Calculated properties

## LiO2Cl (P42/ncm), sheet, 3 layers
rev-vdW-DF2 results
electron affinity: 2.54 eV